{"compound": "amorphous InGaZnO4", "system": "H atom (neighbours Ga at 1.68 Å (which has 4 O), In at 2.05 Å (5 O); nearest O at 2.49 and 2.50 Å) at an O vacancy holding two H (charge +1; as two H on metals; the missing O was bonded to 2 In, 1 Ga and 1 Zn; nearest metals Ga at 2.1 Å, In at 2.2 Å, Zn at 2.3 Å, In at 2.5 Å and Zn at 3.2 Å)", "method": "HSE06 on r²SCAN geometries", "remark": "a learned potential made the glass; the structure isn't a minimum in HSE06; this form is never the stable one in HSE06", "¹H isotropic hyperfine coupling constant [MHz]": 4.6, "principal hyperfine parameter Aii of ¹H (smallest in magnitude) [MHz]": 2.9, "¹H hyperfine coupling tensor principal component (intermediate in magnitude) [MHz]": 3.2, "¹H A-tensor principal value (largest by absolute value) [MHz]": 7.6}
{"compound": "amorphous 1:3:2 indium-gallium-zinc oxide", "system": "H that isn't a hydroxyl's at an O vacancy holding one H (charge 0; with one electron trapped on metals)", "method": "r2SCAN meta-GGA", "remark": "not checked against measurements; a learned potential made the glass; such forms are almost never the stable ones; some sites may ionize in a larger cell", "mean ¹H Fermi contact hyperfine coupling across 18 sites [MHz]": 78, "lowest of 18 site values of the isotropic ¹H hyperfine parameter [MHz]": 1, "highest isotropic hyperfine constant a_iso of ¹H across 18 sites [MHz]": 234, "SD (1σ) of ¹H a_iso over 18 sites [MHz]": 75, "isotropic ¹H hyperfine coupling (mean over the 3 sites where it's bonded to 1 Ga) [MHz]": 54, "isotropic ¹H hyperfine coupling (mean over the 5 sites where it's bonded to 2 Ga) [MHz]": 49}
{"compound": "amorphous Ga2O3 (a-Ga2O3)", "system": "H atom (nearest O at 0.978 and 2.61 Å; its O has Ga at 1.89 Å (which has 4 O), Ga at 2.11 Å (5 O)) at interstitial H (charge 0; as a hydroxyl; nearest metals Ga at 2.4 Å, Ga at 2.6 Å, Ga at 2.6 Å, Ga at 3.2 Å and Ga at 3.2 Å)", "method": "LAK on r²SCAN geometries", "remark": "not checked against measurements; a learned potential made the glass; this form is never the stable one in HSE06", "¹H isotropic hyperfine coupling constant [MHz]": -16.7, "principal hyperfine parameter Aii of ¹H (smallest in magnitude) [MHz]": 5.6, "¹H hyperfine coupling tensor principal component (intermediate in magnitude) [MHz]": -22.6, "¹H A-tensor principal value (largest by absolute value) [MHz]": -33.2}